First-principles data

crystal  space group  system  theory  remark  result
RuIr2NiAl4  P4mm  neutral Ir vacancy (8-fold site), 32-atom cell  r2SCAN  -  mean density of states in a window of roughly ±0.4 eV centred on EF 0.279 states/eV per atom
InTe  Fm-3m  Lu substituting for In, 1 in 16  r2SCAN  -  mean density of states in a window of roughly ±0.4 eV centred on EF 0.421 states/eV per atom
Ru-Cu-Al compound Ru4Cu3Al7  #123  gallium substitutional on aluminum (GaAl) (site 3 of 4), dopant: Ga, 7.14%  PBEsol  -  mean density of states in a window of roughly ±0.4 eV centred on EF 0.339 states/eV per atom
Hf-Fe-Pt compound Hf4FePt  #124  -  HSE06  -  mean density of states in a window of roughly ±0.4 eV centred on EF 0.668 states/eV per atom
tantalum sulfide (TaS2)  #136  -  r2SCAN  -  mean density of states in a window of roughly ±0.4 eV centred on EF 0.473 states/eV per atom
Au3In4Sn2  P-3m1  Al substituting for Sn, 1 in 8  PBEsol  -  mean density of states in a window of roughly ±0.4 eV centred on EF 0.339 states/eV per atom
Ag-Pd-Sn compound Ag2PdSn  #187  lithium substitutional on palladium (LiPd), 1/9 substitution  PBEsol  doubtful  mean density of states in a window of roughly ±0.4 eV centred on EF 0.457 states/eV per atom
barium tantalum tin oxide (Ba3TaSn2O9)  #10  neutral vacant oxygen site (VO) (site 4 of 4), supercell of 30 atoms  TASK  -  mean density of states in a window of roughly ±0.4 eV centred on EF 0.001 states/eV per atom
vanadium gold copper carbide (V4AuCuC2)  #187  -  PBEsol  -  mean density of states in a window of roughly ±0.4 eV centred on EF 0.658 states/eV per atom
calcium copper oxide (CaCu2O3)  #59  lithium substitutional on calcium (LiCa), 1/8 substitution  HSE06  doubtful: the cells may differ in a second way, such as a distortion that only some of them made, so their differences needn't come from the stated change  mean density of states in a window of roughly ±0.4 eV centred on EF 0.160 states/eV per atom
magnesium copper gallium oxide (Mg6CuGaO8)  #123  -  r2SCAN+D4  -  mean density of states in a window of roughly ±0.4 eV centred on EF 0.044 states/eV per atom
Ti-Ag-Cu-Al compound TiAg2Cu3Al4  #8  neutral vacant silver site (VAg) (11-fold site), supercell of 30 atoms  r2SCAN  -  mean density of states in a window of roughly ±0.4 eV centred on EF 0.486 states/eV per atom
Mg-In-Bi compound MgInBi  #62  neutral bismuth antisite on the indium site (BiIn), supercell of 24 atoms  HSEsol  -  mean density of states in a window of roughly ±0.4 eV centred on EF 0.279 states/eV per atom
vanadium aluminum nitride (V2AlN)  #166  -  rMS-RPBEl  -  mean density of states in a window of roughly ±0.4 eV centred on EF 0.913 states/eV per atom
La-Pt-Zn-Cd compound La3Pt4Zn2Cd2  #44  -  LDA  -  mean density of states in a window of roughly ±0.4 eV centred on EF 0.532 states/eV per atom
hafnium tantalum vanadium silicide (HfTaVSi6)  #3  scandium substitutional on tantalum (Sc_{Ta}), 1/4 substitution  HISS  -  mean density of states in a window of roughly ±0.4 eV centred on EF 0.224 states/eV per atom
Ta-W-Mo compound Ta2W3Mo3  #25  -  HSE03  -  mean density of states in a window of roughly ±0.4 eV centred on EF 0.395 states/eV per atom
Pd2Cr2W3MoN2  #69  -  r2SCAN  -  mean density of states in a window of roughly ±0.4 eV centred on EF 0.856 states/eV per atom; ΔH_mix relative to Mo2CrPdN (P4/mmm) and W2CrPdN (P4/mmm) 14.73 meV/atom
strontium palladium gallium germanide (Sr2Pd3GaGe4)  #21  -  HSE06  -  mean density of states in a window of roughly ±0.4 eV centred on EF 0.349 states/eV per atom
Mo3CP  #63  -  r2SCAN  -  mean density of states in a window of roughly ±0.4 eV centred on EF 0.659 states/eV per atom
copper aluminum selenide (CuAl2Se4)  #111  neutral vacant selenium site (VSe), supercell of 28 atoms  r2SCAN+SOC  -  mean density of states in a window of roughly ±0.4 eV centred on EF 0.474 states/eV per atom
Ba5SbP2  #69  tellurium substitutional on phosphorus (TeP), 1/8 substitution  BEEF-vdW  -  mean density of states in a window of roughly ±0.4 eV centred on EF 0.634 states/eV per atom
Pt-Ni-Cu-Al compound Pt2Ni2Cu2Al9  #164  gallium substitutional on aluminum (GaAl) (next to 6 Ni), 1/27 substitution  GAM  -  mean density of states in a window of roughly ±0.4 eV centred on EF 0.238 states/eV per atom
Sc-Pd-Ga compound ScPd2Ga  #225  lead substitutional on gallium (PbGa), dopant: Pb, 12.5%  PBEsol  -  mean density of states in a window of roughly ±0.4 eV centred on EF 0.498 states/eV per atom